Relaxed structures from a DFT study of Ta at the coincidence interface of Cu(111) with O-terminated α-quartz SiO2(0001)

They can include metastable forms and reference structures, such as a clean host or a free molecule. Learned potentials proposed many of the starting structures, and made any amorphous part.

A slab (Cu86O36Si15Ta), relaxed in r2SCAN with the first 21 atoms held:
138
Lattice="7.585 4.3792 0 -7.585 4.3792 0 0 0 38.24" pbc="T T F"
Si -5.202 5.273 15.037
Si -0.145 5.273 15.037
Si 4.911 5.273 15.037
O -5.682 3.957 15.834
O -0.626 3.957 15.834
O 4.431 3.957 15.834
O -2.486 2.061 16.173
O 2.571 2.061 16.173
O 0.042 6.44 16.173
Cu -2.304 3.803 17.198
Cu 2.752 3.803 17.198
Cu 0.224 8.182 17.198
Cu -1.096 1.52 17.548
Cu -3.625 5.899 17.548
Cu 1.432 5.899 17.548
Cu 1.357 1.556 17.64
Cu -4.838 3.718 17.564
Cu 0.218 3.717 17.564
Cu 5.275 3.717 17.564
Cu -1.172 5.935 17.64
Cu 3.885 5.936 17.64
O -0.528 1.845 6.501
O -3.058 6.225 6.501
O 2 6.221 6.501
O -0.758 3.024 7.577
O 4.298 3.024 7.578
O 1.771 7.401 7.576
Si -0.221 1.568 8.065
Si -2.75 5.946 8.065
Si 2.307 5.944 8.065
O 1.271 1.401 8.597
O -1.257 5.778 8.595
O 3.799 5.778 8.597
O -3.755 5.069 8.972
O 1.302 5.069 8.972
O 6.359 5.07 8.972
Si -5.203 5.304 9.662
Si -0.147 5.304 9.662
Si 4.911 5.304 9.662
O -5.662 3.916 10.354
O -0.606 3.916 10.355
O 4.453 3.915 10.355
O -2.517 2.096 10.772
O 2.54 2.096 10.773
O 0.011 6.476 10.771
Si -1.569 3.213 11.453
Si 3.489 3.213 11.453
Si 0.959 7.592 11.452
O -2.508 4.336 12.133
O 2.55 4.336 12.133
O 0.021 8.715 12.132
O -0.622 2.501 12.554
O -3.15 6.881 12.555
O 1.905 6.88 12.553
Si -0.139 1.123 13.242
Si -2.667 5.502 13.243
Si 2.389 5.502 13.242
O 1.289 1.38 13.949
O -1.239 5.759 13.949
O 3.817 5.76 13.95
O -3.767 5.027 14.327
O 1.29 5.026 14.327
O 6.346 5.027 14.326
Cu 0.134 0.803 19.527
Cu -2.393 5.183 19.529
Cu 2.663 5.181 19.527
Cu -3.624 3.041 19.564
Cu -1.12 3.02 19.554
Cu 1.435 3.04 19.566
Cu 3.936 3.022 19.553
Cu -4.902 5.193 19.615
Cu 0.154 5.195 19.618
Cu 5.212 5.195 19.617
Cu -1.095 7.417 19.568
Cu 1.409 7.401 19.551
Cu -2.383 2.292 21.629
Cu 0.148 2.282 21.622
Cu 2.677 2.285 21.629
Cu -6.185 4.475 21.63
Cu -3.634 4.478 21.649
Cu -1.127 4.475 21.634
Cu 3.93 4.473 21.633
Cu -2.379 6.661 21.622
Cu 0.152 6.671 21.629
Cu 2.677 6.659 21.619
Cu 1.421 4.475 21.651
Cu 6.476 4.477 21.652
Cu -1.126 1.566 23.697
Cu 1.412 1.556 23.698
Cu -4.908 3.744 23.679
Cu -2.371 3.746 23.709
Cu 0.149 3.744 23.7
Cu 2.681 3.728 23.703
Cu 5.206 3.744 23.7
Cu -3.637 5.939 23.702
Cu -1.102 5.941 23.695
Cu 1.416 5.933 23.702
Cu 3.943 5.929 23.697
Cu 0.149 8.125 23.709
Cu 0.125 0.839 25.748
Cu -3.64 3.01 25.742
Cu -4.907 5.206 25.744
Cu -2.354 5.217 25.748
Cu 2.679 5.173 25.747
Cu 1.412 7.39 25.747
Cu -1.121 3.02 25.79
Cu 1.411 3.003 25.784
Cu 3.945 3.003 25.789
Cu 0.159 5.205 25.786
Cu 5.197 5.205 25.786
Cu -1.108 7.399 25.784
Cu 0.132 2.285 27.849
Cu -6.203 4.491 27.766
Cu -3.606 4.49 27.766
Cu -1.1 4.488 27.85
Cu 1.423 4.451 27.849
Cu 3.936 4.453 27.85
Cu 6.459 4.487 27.85
Cu 2.681 6.622 27.765
Cu -2.356 6.664 27.849
Cu -2.4 2.296 27.873
Cu 2.679 2.255 27.873
Cu 0.173 6.675 27.873
Cu -1.115 1.551 29.937
Ta -4.909 3.74 29.871
Cu 0.149 3.741 29.89
Cu 2.678 3.74 29.938
Cu 5.206 3.74 29.89
Cu -1.114 5.93 29.935
Cu 1.386 5.864 29.949
Cu -3.601 5.987 29.949
Cu 1.369 1.609 29.951
Cu -2.308 3.748 29.953
Cu 3.971 5.863 29.951
Cu 0.078 8.129 29.954
Cu -6.153 4.459 31.902
Cu -3.665 4.459 31.901
Cu 2.677 6.683 31.901

A slab (Cu86O36Si15Ta), relaxed in r2SCAN with the first 21 atoms held:
138
Lattice="7.585 4.3792 0 -7.585 4.3792 0 0 0 38.24" pbc="T T F"
Si -5.202 5.273 15.037
Si -0.145 5.273 15.037
Si 4.911 5.273 15.037
O -5.682 3.957 15.834
O -0.626 3.957 15.834
O 4.431 3.957 15.834
O -2.486 2.061 16.173
O 2.571 2.061 16.173
O 0.042 6.44 16.173
Cu -2.304 3.803 17.198
Cu 2.752 3.803 17.198
Cu 0.224 8.182 17.198
Cu -1.096 1.52 17.548
Cu -3.625 5.899 17.548
Cu 1.432 5.899 17.548
Cu 1.357 1.556 17.64
Cu -4.838 3.718 17.564
Cu 0.218 3.717 17.564
Cu 5.275 3.717 17.564
Cu -1.172 5.935 17.64
Cu 3.885 5.936 17.64
O -0.528 1.847 6.503
O -3.055 6.225 6.502
O 2.001 6.224 6.502
O -0.758 3.025 7.579
O 4.3 3.025 7.578
O 1.771 7.403 7.578
Si -0.221 1.569 8.067
Si -2.749 5.948 8.067
Si 2.307 5.947 8.066
O 1.27 1.401 8.599
O -1.258 5.78 8.6
O 3.799 5.78 8.599
O -3.755 5.071 8.973
O 1.302 5.071 8.973
O 6.358 5.071 8.973
Si -5.203 5.306 9.664
Si -0.146 5.305 9.664
Si 4.911 5.305 9.664
O -5.661 3.917 10.356
O -0.604 3.917 10.357
O 4.452 3.917 10.356
O -2.516 2.097 10.774
O 2.54 2.098 10.774
O 0.012 6.477 10.774
Si -1.569 3.215 11.455
Si 3.488 3.215 11.455
Si 0.96 7.594 11.454
O -2.507 4.339 12.132
O 2.549 4.339 12.132
O 0.021 8.719 12.132
O -0.624 2.504 12.558
O -3.152 6.883 12.558
O 1.905 6.883 12.558
Si -0.14 1.124 13.244
Si -2.668 5.504 13.243
Si 2.389 5.504 13.243
O -1.239 5.76 13.95
O 3.818 5.76 13.95
O 1.289 1.381 13.95
O -3.767 5.026 14.327
O 1.29 5.026 14.328
O 6.346 5.026 14.327
Cu 0.138 0.81 19.531
Cu -2.39 5.186 19.53
Cu 2.664 5.185 19.528
Cu 1.41 7.404 19.55
Cu -3.619 3.043 19.562
Cu -1.118 3.026 19.551
Cu 1.436 3.042 19.566
Cu 3.941 3.025 19.551
Cu -4.898 5.198 19.613
Cu 0.158 5.197 19.617
Cu 5.212 5.198 19.614
Cu -1.091 7.425 19.562
Cu -2.375 2.297 21.627
Cu 0.152 2.291 21.623
Cu 2.685 2.296 21.626
Cu -6.175 4.483 21.627
Cu -3.629 4.482 21.646
Cu -1.119 4.481 21.636
Cu 3.932 4.481 21.628
Cu 6.481 4.488 21.647
Cu -2.37 6.666 21.615
Cu 0.153 6.676 21.626
Cu 2.681 6.669 21.615
Cu 1.425 4.481 21.654
Cu -1.11 1.573 23.703
Cu 1.423 1.572 23.693
Cu -2.363 3.749 23.706
Cu 2.687 3.747 23.711
Cu 5.213 3.75 23.677
Cu -4.899 3.755 23.683
Cu 0.159 3.754 23.707
Cu -3.628 5.944 23.69
Cu -1.099 5.944 23.701
Cu 1.421 5.948 23.696
Cu 3.947 5.941 23.689
Cu 0.162 8.137 23.695
Cu -3.634 3.022 25.747
Cu -4.893 5.218 25.749
Cu -1.099 7.407 25.746
Cu 0.154 0.851 25.756
Cu -1.098 3.026 25.788
Cu 1.418 3.027 25.794
Cu 3.957 3.01 25.758
Cu -2.36 5.209 25.758
Cu 0.165 5.212 25.783
Cu 2.681 5.21 25.759
Cu 5.205 5.211 25.751
Cu 1.428 7.408 25.752
Cu -2.358 2.308 27.835
Cu 2.669 2.29 27.839
Cu 3.945 4.441 27.796
Cu -6.173 4.511 27.783
Cu -3.617 4.481 27.822
Cu 6.464 4.502 27.796
Cu -2.327 6.674 27.801
Cu 0.185 6.672 27.821
Cu 2.691 6.662 27.805
Cu 0.169 2.296 27.89
Cu -1.101 4.489 27.872
Cu 1.431 4.503 27.882
Cu -4.963 3.757 29.77
Cu 3.984 5.826 29.797
Cu -3.589 6.055 29.807
Cu 0.099 8.146 29.782
Cu 2.68 3.75 29.917
Cu 5.236 3.754 29.879
Cu -1.072 1.542 29.954
Cu 0.198 3.751 29.953
Cu -1.052 5.973 29.954
Cu 1.444 5.969 30.041
Cu 1.444 1.539 30.054
Ta -2.405 3.753 30.123
Cu -6.26 3.665 31.744
Cu -4.09 2.553 31.788
Cu -4.157 4.942 31.782

A slab (Cu86O36Si15Ta, net moment 1.5 μB), relaxed in r2SCAN with the first 21 atoms held:
138
Lattice="7.585 4.3792 0 -7.585 4.3792 0 0 0 38.24" pbc="T T F"
Si -5.202 5.273 15.037
Si -0.145 5.273 15.037
Si 4.911 5.273 15.037
O -5.682 3.957 15.834
O -0.626 3.957 15.834
O 4.431 3.957 15.834
O -2.486 2.061 16.173
O 2.571 2.061 16.173
O 0.042 6.44 16.173
Cu -2.304 3.803 17.198
Cu 2.752 3.803 17.198
Cu 0.224 8.182 17.198
Cu -1.096 1.52 17.548
Cu -3.625 5.899 17.548
Cu 1.432 5.899 17.548
Cu 1.357 1.556 17.64
Cu -4.838 3.718 17.564
Cu 0.218 3.717 17.564
Cu 5.275 3.717 17.564
Cu -1.172 5.935 17.64
Cu 3.885 5.936 17.64
O -0.529 1.846 6.503
O -3.057 6.224 6.503
O 2.001 6.224 6.503
O -0.759 3.024 7.58
O 4.298 3.024 7.58
O 1.771 7.403 7.579
Si -0.221 1.568 8.067
Si -2.75 5.946 8.067
Si 2.307 5.946 8.067
O 1.271 1.401 8.598
O -1.257 5.78 8.599
O 3.799 5.779 8.599
O -3.754 5.07 8.974
O 1.302 5.07 8.973
O 6.359 5.07 8.974
Si -5.203 5.305 9.664
Si -0.146 5.304 9.664
Si 4.911 5.305 9.664
O -5.662 3.916 10.356
O -0.605 3.916 10.356
O 4.452 3.916 10.356
O -2.517 2.097 10.774
O 2.54 2.097 10.774
O 0.012 6.476 10.774
Si -1.569 3.214 11.454
Si 3.488 3.214 11.454
Si 0.959 7.593 11.454
O -2.507 4.339 12.132
O 2.549 4.339 12.132
O 0.02 8.718 12.132
O -0.624 2.503 12.557
O -3.152 6.883 12.557
O 1.904 6.883 12.557
Si -0.14 1.124 13.243
Si -2.668 5.503 13.243
Si 2.389 5.504 13.243
O 1.289 1.38 13.95
O -1.239 5.76 13.949
O 3.818 5.76 13.949
O -3.767 5.026 14.327
O 1.29 5.026 14.327
O 6.346 5.026 14.327
Cu 0.137 0.807 19.529
Cu -1.115 3.026 19.549
Cu -2.389 5.189 19.531
Cu 2.668 5.187 19.531
Cu -3.615 3.046 19.557
Cu 1.439 3.044 19.562
Cu 3.942 3.024 19.554
Cu -4.9 5.2 19.616
Cu 0.163 5.199 19.615
Cu 5.217 5.196 19.617
Cu -1.09 7.423 19.567
Cu 1.413 7.405 19.55
Cu -2.371 2.298 21.621
Cu 0.154 2.289 21.617
Cu 2.683 2.298 21.631
Cu -6.181 4.48 21.628
Cu -3.63 4.487 21.642
Cu -1.116 4.485 21.624
Cu 3.94 4.478 21.639
Cu -2.371 6.67 21.625
Cu 0.159 6.676 21.629
Cu 2.691 6.67 21.611
Cu 1.432 4.481 21.652
Cu 6.483 4.482 21.659
Cu -1.112 1.568 23.7
Cu 1.416 1.561 23.691
Cu 2.696 3.745 23.723
Cu 5.218 3.747 23.713
Cu -4.898 3.757 23.676
Cu -2.363 3.76 23.687
Cu 0.16 3.754 23.683
Cu -1.095 5.948 23.698
Cu 1.442 5.95 23.687
Cu 3.963 5.941 23.692
Cu -3.634 5.952 23.697
Cu 0.16 8.126 23.718
Cu -3.628 3.029 25.729
Cu -1.107 3.031 25.747
Cu -4.905 5.222 25.745
Cu -2.362 5.233 25.745
Cu 0.198 5.227 25.736
Cu 0.137 0.832 25.763
Cu 1.42 3.013 25.763
Cu 3.961 3.018 25.81
Cu 2.714 5.206 25.767
Cu 5.218 5.193 25.789
Cu -1.103 7.397 25.811
Cu 1.435 7.405 25.759
Cu -1.042 4.537 27.73
Cu -2.381 2.265 27.788
Cu 0.123 2.306 27.816
Cu -6.181 4.498 27.786
Cu -3.631 4.508 27.762
Cu 1.459 4.458 27.809
Cu 2.714 6.663 27.797
Cu 2.709 2.292 27.854
Cu 3.964 4.489 27.912
Cu 6.492 4.473 27.906
Cu -2.375 6.662 27.918
Cu 0.18 6.696 27.856
Cu -2.234 3.773 29.635
Cu -4.912 3.77 29.737
Cu 1.373 1.631 29.801
Cu 1.42 5.872 29.808
Cu 2.721 3.741 29.94
Cu 0.185 3.765 29.872
Cu -1.132 1.578 29.953
Cu 5.224 3.757 29.952
Cu -1.093 5.948 29.952
Cu 0.194 8.139 30.02
Cu -3.634 5.898 30.14
Cu 3.945 6.006 30.127
Ta -3.334 3.747 31.738
Cu -5.511 5.001 31.79
Cu 2.01 6.977 31.784
